{"formula": "Mo8 Nb1 Ta2", "sg": "C2/m, No. 12", "xc": "r2SCAN", "nearest neighbours (Mo–Mo) [Å]": 2.73, "nearest neighbours (Nb–Mo) [Å]": 2.75, "nearest neighbours (Ta–Mo) [Å]": 2.76}
{"formula": "Chevrel-phase TlMo6Se8", "xc": "r2SCAN", "nearest neighbours (Mo–Se) [Å]": 2.51, "nearest neighbours (Tl–Se) [Å]": 3.04}
{"formula": "Cr4 Cu1 Ga1 Te8", "sg": "F-43m, No. 216", "xc": "r²SCAN+rVV10", "nearest neighbours (Cu–Te) [Å]": 2.58, "nearest neighbours (Ga–Te) [Å]": 2.64, "nearest neighbours (Cr–Te) [Å]": 2.71}
{"formula": "TiPd2Bi", "sg": "P4/mmm", "xc": "r2SCAN", "nearest neighbours (Pd–Pd) [Å]": 2.66, "nearest neighbours (Ti–Pd) [Å]": 2.74, "nearest neighbours (Pd–Bi) [Å]": 3.04}